First-principles data

Task: estimate the r²SCAN+rVV10 result for C11H12ClFN2O2 [P-1, No. 2].
Answer: electron band mass 6.30 mₑ

Task: estimate the r²SCAN+U result for KMnCl3 [Pm-3m].
Answer: electron band mass 0.93 mₑ

Q: What does r²SCAN give for RbSrTaO4 [P2_1/m, No. 11]?
A: The electron band mass is 0.57 mₑ.

Task: estimate the r²SCAN+U result for Sr2YCu2CoO7 [Ima2, No. 46].
Answer: electron band mass 1.10 mₑ

Task: estimate the r²SCAN result for RaHgF4 [C2/c, No. 15].
Answer: electron band mass 0.61 mₑ

Q: What does r²SCAN give for RbAuF4 [I4/mcm, No. 140]?
A: The electron band mass is 5.50 mₑ.

Task: estimate the r²SCAN+rVV10 result for Sn2PoSe6 [C2/m, No. 12].
Answer: electron band mass 0.42 mₑ

Task: estimate the r²SCAN result for Ag2BeSiS4 [I-4, No. 82].
Answer: electron band mass 0.28 mₑ

Task: estimate the r²SCAN result for Mg2RuH4 [Cmcm].
Answer: electron band mass 0.83 mₑ

Task: estimate the r²SCAN+rVV10 result for Ba2BiBr [R-3m].
Answer: electron band mass 0.41 mₑ

Q: What does r²SCAN+rVV10 give for K3Mg2USe6 [C2/m]?
A: The electron band mass is 7.90 mₑ.

Task: estimate the r²SCAN+U result for K2MnCl6 [Fm-3m].
Answer: electron band mass 1.30 mₑ